Calculated properties

Compound; Functional; Result
the gas-phase protolysis RhF6 + H2O2 → Rh(OOH)F5 + HF; ωB97X-D3(BJ); "internuclear separation of the reacting Rh–F bond in the first reactant 1.81 Å; Rh–F Mayer bond order in the first reactant (reacting bond) 0.90; Hirshfeld charge of Rh in the first reactant 1.05 e; second reactant's reacting H–O bond length 0.97 Å; Mayer bond order of the reacting H-O bond in the second reactant 0.98"
gas-phase metathesis of RhF₆ with SiH₃N(CH₃)₂ to form Rh(N(CH₃)₂)F₅ and SiH₃F; ωB97X-D3(BJ); "internuclear separation of the reacting Rh–F bond in the first reactant 1.81 Å; Rh–F Mayer bond order in the first reactant (reacting bond) 0.90; Hirshfeld charge of Rh in the first reactant 1.05 e; second reactant's reacting Si–N bond length 1.72 Å; Mayer bond order of the reacting Si-N bond in the second reactant 1.11; Si Hirshfeld charge (reactant 2) 0.34 e"